First-principles data

Sr2RuTiO6 (P4/mmm), -0.8% biaxial strain in the (001) plane / DFT-PBE / strain normal to the (001) plane: 0.513 %
FeGa2Te4 (P-42m), (001) biaxial strain, ε = +1% / DFT-PBEsol (remark: not the ground state) / strain normal to the (001) plane: -1.044 %
CaGaN (P4/nmm), (001) biaxial strain, ε = -0.8% / DFT-PBEsol / strain normal to the (001) plane: 0.304 %
Pb2TiSnO6 (I4mm), +0.5% biaxial strain in the (001) plane / DFT-PBE / strain normal to the (001) plane: -0.978 %